DFT results

HSE06-D3(BJ)//r2SCAN+rVV10 run on 2×1-reconstructed clean Ge(001) surface at −3.0% biaxial in-plane strain, neutral Al atom on Ge's site, 1.20 nm² cell (remark: r2SCAN+rVV10 missed its lab check) finished: ΔE_seg (L9 → L1, surface layer), <0 favourable = -0.37 eV, E_seg, 9th → 2nd layer (negative if favorable) = -0.06 eV, segregation energy from the ninth to the third atomic layer (between the dimer rows), negative if favourable = -0.21 eV, segregation energy to the 3rd atomic layer from the 9th, under a dimer row (negative = energetically favored) = -0.10 eV, energy change on moving the atom from the ninth to the fourth layer, between dimer rows = -0.10 eV, segregation energy from the ninth to the fourth atomic layer (under a dimer row), negative if favourable = 0.03 eV
r2SCAN+rVV10 run on clean Ge(001)-(2×1) surface, neutral Bi atom on Ge's site, 1.28 nm² cell (remark: this method missed its lab check; includes a rearrangement of the surface) finished: ΔE_seg (L9 → L1, surface layer), <0 favourable = -1.67 eV
RPBE//r2SCAN+rVV10 run on 2×1-reconstructed clean Si(001) surface at +1.5% biaxial in-plane strain, neutral Al atom on Si's site, 2.44 nm² cell (remark: r2SCAN+rVV10 missed its lab check; a bare dimer is flat rather than buckled in some state; may include the trapping of the dopant's carrier; on this stretched face a flat dimer may be lower) finished: ΔE_seg (L9 → L1, surface layer), <0 favourable = -1.11 eV, E_seg, 9th → 2nd layer (negative if favorable) = -0.62 eV, segregation energy from the ninth to the third atomic layer (between the dimer rows), negative if favourable = -0.27 eV, segregation energy to the 3rd atomic layer from the 9th, under a dimer row (negative = energetically favored) = -0.70 eV, energy change on moving the atom from the ninth to the fourth layer, between dimer rows = -0.28 eV, energy of the atom in the sixth layer relative to the ninth layer = -0.06 eV
rev-vdW-DF2//r2SCAN+rVV10 run on bare Si(001)(2×1) in a four-dimer periodic model, neutral N atom on Si's site, 1.18 nm² cell (remark: r2SCAN+rVV10 missed its lab check; includes a rearrangement of the surface) finished: ΔE_seg (L9 → L1, surface layer), <0 favourable = -2.14 eV, segregation energy from the ninth to the third atomic layer (between the dimer rows), negative if favourable = 0.11 eV, segregation energy to the 3rd atomic layer from the 9th, under a dimer row (negative = energetically favored) = -1.51 eV, energy change on moving the atom from the ninth to the fourth layer, between dimer rows = -0.06 eV, segregation energy from the ninth to the fourth atomic layer (under a dimer row), negative if favourable = -1.45 eV, energy of the atom in the sixth layer relative to the ninth layer = -0.19 eV
r2SCAN+rVV10 run on clean Ge(001)-2×1, strained by −3.0% in its plane, neutral Sn atom on Ge's site, 1.20 nm² cell (remark: this method missed its lab check) finished: ΔE_seg (L9 → L1, surface layer), <0 favourable = -0.62 eV, E_seg, 9th → 2nd layer (negative if favorable) = -0.28 eV, segregation energy from the ninth to the third atomic layer (between the dimer rows), negative if favourable = -0.24 eV, energy change on moving the atom from the ninth to the fourth layer, between dimer rows = -0.14 eV, energy of the atom in the sixth layer relative to the ninth layer = -0.04 eV